Simulation summary

Task: estimate the TASK result for cubic CaZrO3 (space group No. 221).
Answer: CBM effective mass 0.55 m_e

Task: estimate the DFT-PBE result for Pb2ZrTiO6 (space group No. 25) (remark: doubtful).
Answer: CBM effective mass 1.14 m_e